Formula; Space group; Case; Method; Remark; Surface energy [J/m2]
orthorhombic TaAlB; Cmcm, No. 63; (100) face, 6.6 Å thin film; HSE06; doubtful: it includes the strain energy of another functional's geometry; 3.07